Simulation summary

r2SCAN+D3(BJ) predicts that a sheet of Cd₃Br₄Cl₂ (space group P-1) (1-layer-thick film) has an electron affinity of 3.62 eV. r2SCAN+rVV10 predicts that a sheet of BN (boron nitride) (space group P-6m2) (1-layer-thick film) has an electron affinity of 0.87 eV. Experimentally, BN (cubic, F-43m) has an electron affinity of -0.3 eV.